Crystal	Symmetry	Functional	Result
Na₃BF₆	Fm3̄m	r2SCAN+rVV10	minimum optical phonon frequency at q = 0 -117 cm⁻¹; highest zone-centre vibrational frequency including the LO shift 747 cm⁻¹
AgSbS2	Cmc21	r2SCAN+rVV10	minimum optical phonon frequency at q = 0 37 cm⁻¹; highest zone-centre vibrational frequency including the LO shift 315 cm⁻¹
Ti₃Ta₂Mo₂Zn	P4/mmm	r²SCAN	minimum optical phonon frequency at q = 0 -34 cm⁻¹; frequency of the highest optical mode at q = 0 neglecting LO–TO splitting 263 cm⁻¹
Sb₃S₄Cl	P2₁/m	r2SCAN+rVV10	minimum optical phonon frequency at q = 0 -28 cm⁻¹; highest zone-centre vibrational frequency including the LO shift 348 cm⁻¹
K₈Li₆Be₆GeF₃₀	Pm3̄	r2SCAN+rVV10	minimum optical phonon frequency at q = 0 60 cm⁻¹; highest zone-centre vibrational frequency including the LO shift 894 cm⁻¹
AgBi₂S₃Cl	P2₁/m	r2SCAN+rVV10	minimum optical phonon frequency at q = 0 27 cm⁻¹; highest zone-centre vibrational frequency including the LO shift 305 cm⁻¹
LiAu₂PS₄	I222	r2SCAN+D4	minimum optical phonon frequency at q = 0 -8 cm⁻¹; highest zone-centre vibrational frequency including the LO shift 548 cm⁻¹
Na₂PoTe	Cmcm	r2SCAN+rVV10	minimum optical phonon frequency at q = 0 -30 cm⁻¹; highest zone-centre vibrational frequency including the LO shift 219 cm⁻¹